{"formula": "chalcopyrite ZnSiAs₂", "sg": "I-42d, No. 122", "case": "biaxially strained by -1.2% in the (110) plane", "xc": "evGW0@r2SCAN", "calculated band gap [eV]": 1.64, "experiment": "unstrained ZnSiAs2 (chalcopyrite, I-42d): band gap 1.7 eV (300 K, direct)"}
{"formula": "monoclinic KZnSbBr₂Cl₄", "sg": "C2, No. 5", "xc": "HSE", "calculated band gap [eV]": 3.98}
{"formula": "C5H3Cl2HgI2N", "sg": "C2/c", "xc": "MACE-MPA-0+D3(BJ) (machine-learned potential)", "formation energy [eV per atom]": -0.21}
{"formula": "rhombohedral ZnMn₂TiO₆", "sg": "R3, No. 146", "case": "biaxially strained by +0.75% in the (0001) plane", "xc": "revPBE0", "calculated band gap [eV]": 3.40}
{"formula": "orthorhombic Ti₂Au₃", "sg": "Cmcm, No. 63", "xc": "vdW-DF", "density of states within about 0.2 eV of the Fermi level [states/eV per atom]": 0.657, "spin polarisation near the Fermi level [%]": 27.83, "largest spin moment on one atom [μB]": 0.775}
{"formula": "tetragonal SbGaO₂Se", "sg": "P4mm, No. 99", "case": "biaxially strained by +0.75% in the (001) plane", "xc": "HSE", "calculated band gap [eV]": 1.46}
{"formula": "orthorhombic Nb₂TaVGe₂", "sg": "Immm, No. 71", "xc": "HSE", "calculated band gap [eV]": 0.00}
{"formula": "trigonal W₂VSnS₈", "sg": "P3m1, No. 156", "xc": "HSE", "density of states within about 0.4 eV of the Fermi level [states/eV per atom]": 0.265, "spin polarisation near the Fermi level [%]": 42.30, "largest spin moment on one atom [μB]": 1.216}
{"formula": "rhombohedral TlFeH₆", "sg": "R-3, No. 148", "xc": "MS0", "remark": "not the ground state", "calculated band gap [eV]": 0.16}
{"formula": "SrPdBi2O6", "sg": "R3", "xc": "MACE-MPA-0 (machine-learned potential)", "remark": "doubtful: the cell is unstable against strain in DFT", "shear modulus (Hill average) [GPa]": 17.27, "Young's modulus (Hill average) [GPa]": 48.79, "elastic constant C11 [GPa]": 130.9, "elastic constant C12 [GPa]": 111.5, "elastic constant C13 [GPa]": 69.96, "elastic constant C33 [GPa]": 100.6}
{"formula": "ZrW2CrN2", "sg": "P4mm", "xc": "r2SCAN+rVV10", "density of states within about 0.2 eV of the Fermi level [states/eV per atom]": 0.355}
{"formula": "Sr2MgBi2", "sg": "Cmc21", "xc": "GGA-PBEsol", "formation energy [eV per atom]": -0.81}
{"formula": "TaVGe", "sg": "Imma", "xc": "GGA-PBEsol", "remark": "without LO-TO splitting", "highest zone-center phonon frequency [cm⁻¹]": 420}
{"formula": "tetragonal TaMoCo₄Al₂", "sg": "P4/mmm, No. 123", "case": "biaxially strained by -0.75% in the (001) plane", "xc": "PBEsol+DMFT", "largest lasting moment of a d shell in the paramagnet [μB]": 0.556, "largest instantaneous moment of a d shell [μB]": 1.762, "mass enhancement of the quasiparticles": 1.931}
{"formula": "rhombohedral AgSbSe₂", "sg": "R-3m, No. 166", "xc": "r²SCAN", "elastic constant C44 [GPa]": 19.08, "Poisson's ratio (Hill average)": 0.349, "longitudinal speed of sound in a polycrystal [km/s]": 3.717, "transverse speed of sound in a polycrystal [km/s]": 1.789, "elastic Debye temperature [K]": 208.2, "experiment": "AgSbSe2 (Fm-3m): Debye temperature 175 K"}
{"formula": "SnVMoS6", "sg": "P3m1", "xc": "TASK", "net magnetic moment [μB per atom]": 0.12}